Ga₃AlPAs₃ (No. 160), (0001)-plane biaxial strain: -1% by GFN1-xTB (tight binding) → strain energy E_s 1.879 meV per atom, mean biaxial stress (tension positive) -1.340 GPa
CoNiB₂ (No. 123) by GGA-PBE → ΔH_f 0.01 eV atom⁻¹
titanium nitride (No. 225), in the ZrN lattice by GGA-PBEsol → bulk modulus B 88 GPa [measured: unstrained TiN (rock-salt, Fm-3m): bulk modulus 318 GPa]
LiGaF₄ (No. 215) by GGA-PBE → Hill-averaged shear modulus G_H 13.34 GPa, modulus of elasticity (Hill average) 36.05 GPa, c11 46.24 GPa, c12 37.57 GPa, c44 27.01 GPa